Computed values

According to r2SCAN+SOC, monoclinic Zr4AsSe5 [C2/m] has a density of states within about 0.2 eV of the Fermi energy of 0.394 states/eV per atom.
At the r2SCAN+SOC level, monoclinic Y3Zn4Al2 [C2/m] shows a density of states within about 0.2 eV of the Fermi energy of 0.579 states/eV per atom.
According to r2SCAN meta-GGA, Y2Mo2O7 [Fd-3m] (+1% biaxial strain in the (001) plane) has a calculated density of 5.830 g/cm³, an average nearest-neighbor distance ⟨d_NN⟩ of 2.086 angstrom, a minimum first-shell coordination distance d_min of O of 2.030 angstrom, a longest O–X distance (X = first-shell neighbor) of 2.234 angstrom and a strain component in the direction normal to (001) of -0.808 %.
According to HSE06 hybrid DFT, orthorhombic Sr4TiCoO8 [Cmmm] (at 12 GPa) has a magnetic moment of 0.07 μ_B/atom.
According to LDA (VWN), tetragonal YUBi2 [P4/mmm] has a calculated bandgap energy of 0.00 eV.
At the DFT (PBEsol) level, tetragonal FeO [I4/mmm] (in the FeN lattice) shows an average nearest-neighbor distance ⟨d_NN⟩ of 2.001 angstrom and a mean distance d_avg of the 6 nearest atoms from the O site of 2.006 angstrom.
At the LAK level, hexagonal Sc2S [P63mc] shows a calculated bandgap energy of 0.00 eV.
At the SOGGA level, FeCo8 [I4/mmm] shows a magnetic moment of 1.72 μ_B/atom.
According to DFT (PBEsol), trigonal Be4Zn2Se5Te [P3m1] (+1% equibiaxial strain in (0001), other strain components zero) has a calculated bandgap energy of 1.85 eV.
According to DFT (PBEsol), tetragonal Lu2SnTe [I-42d] has a min. optical phonon freq. at Γ (imag. as negative) of 18.14 1/cm.
According to r2SCAN meta-GGA, trigonal Zr2MoSiC4 [P3m1] has a volume of 14.0 Å³/atom.
At the CAM-B3LYP level, rhombohedral Cd5Zn3Se6Te2 [R3m] shows a calculated bandgap energy of 2.95 eV.
At the r2SCAN meta-GGA level, tetragonal Ba2GaO3Br [P4/nmm] shows a m_h* (harmonic average over directions) of 1.766 m_e.
At the PET-OMat-S (machine-learned potential) level, tetragonal Zr2Ir3CuSi4 [P-4m2] (remark: without LO-TO splitting) shows a maximum zone-center phonon frequency (no LO-TO splitting) of 439 1/cm.
At the DFT (PBEsol) level, hexagonal Hf4GaGeSi2 [P-6m2] shows a min. optical phonon freq. at Γ (imag. as negative) of 68.15 1/cm.
According to HSE06 hybrid DFT, orthorhombic SrSc2O4 [Ama2] has a calculated bandgap energy of 5.01 eV.
According to HSE06 hybrid DFT, monoclinic La3Li2Ga2 [C2/m] has a density of states within about 0.2 eV of the Fermi energy of 0.794 states/eV per atom.
At the HSE06 hybrid DFT level, rhombohedral MgAl2GeO6 [R-3] shows a calculated minimum vertical band gap of 6.821 eV and a median energy of optical excitations of 14.57 eV.
According to HSE06+D3(BJ), Ti2PtS6 [C2/m] (at 6 GPa) has a calculated minimum vertical band gap of 0.383 eV and a m_h* (harmonic average over directions) of 0.579 m_e.
According to CHGNet 0.3.0 (machine-learned potential), cubic CuIr7 [Fm-3m] has a volume of 14.3 Å³/atom.
At the HSE06 hybrid DFT level, Ca2ZnO3 [P-3m1] (on the lattice of Ca2CdO3) shows a calculated minimum vertical band gap of 4.090 eV.
At the SOGGA level, Ba2Cu2BiAs [P-6m2] (P-6m2 order with 50% unlike pairs) (remark: doubtful: it includes the strain energy of another functional's geometry) shows a relative energy taking the P-6m2 atomic ordering with 0% unlike-species pairs as zero of -14.80 meV/atom.
At the AM05 level, tetragonal CdMgSTe [I-4m2] shows a formation enthalpy of -0.72 eV per atom.
According to DFT (PBEsol), orthorhombic AlMoIrRh [Pmmm] has a density of states within about 0.2 eV of the Fermi energy of 1.019 states/eV per atom, an avg. Fermi velocity v_F of 3.223 10⁵ m/s, a shear modulus (VRH average) of 61.87 GPa, an E_VRH of 171.9 GPa, a ν_H of 0.389 and a longitudinal wave velocity of the polycrystalline aggregate of 5.289 km s⁻¹.